Computed values

DFT (r2SCAN) gives La6FeIn2 (P-62m) an average Bader volume per La atom of 29.2 Å³, an average Bader volume per Fe atom of 30.5 Å³ and an average Bader volume per In atom of 41.2 Å³.